ReF₆ + N₂H₄ → Re(NH₂NH)F₅ + HF (gas-phase protonolysis) by ωB97X-D3(BJ) -> H-F distance (new bond in the second product) 0.93 Å, H-F Mayer bond order (new bond in the second product) 0.97
gas-phase protonolysis TS for MoF₅ + HCOOH → Mo(HCOO)F₄ + HF, doublet-state reaction by ωB97X-D3(BJ) -> H-F distance (forming bond) 0.94 Å, H-F Mayer bond order (forming bond) 0.94
pre-reactive complex for the protonolysis reaction Al(OH)₂F + H₂O → Al(OH)₃ + HF in the gas phase, spin-zero state by ωB97X-D3(BJ) -> H-F distance (bond that the reaction forms) 3.55 Å, H-F Mayer bond order (bond that the reaction forms) 0.00
activated complex in the gas-phase protolytic reaction RuF₅ + HN(CH₃)₂ → Ru(N(CH₃)₂)F₄ + HF, S = 3/2 by ωB97X-D3(BJ) -> H-F distance (forming bond) 1.02 Å, H-F Mayer bond order (forming bond) 0.74
gas-phase protonolysis TS for MoF₆ + PH₃ → Mo(PH₂)F₅ + HF, via the spin-singlet route by ωB97X-D3(BJ) -> H-F distance (forming bond) 1.23 Å, H-F Mayer bond order (forming bond) 0.35
gas-phase protonolysis TS for InF₃ + CH₃SH → In(CH₃S)F₂ + HF, via the spin-singlet route by ωB97X-D3(BJ) -> H-F distance (forming bond) 1.24 Å, H-F Mayer bond order (forming bond) 0.35
gas-phase protonolysis TS for Pt(OH)F₅ + H₂O → Pt(OH)₂F₄ + HF, elementary step 1/2, S = 1 spin surface by ωB97X-D3(BJ) -> H-F distance (bond that the reaction forms) 0.95 Å, H-F Mayer bond order (bond that the reaction forms) 0.88
product-complex minimum on the gas-phase potential energy surface for the protolysis NbF₅ + HBr → NbBrF₄ + HF, spin-zero state by ωB97X-D3(BJ) -> H-F distance (bond that the reaction forms) 0.95 Å, H-F Mayer bond order (bond that the reaction forms) 0.89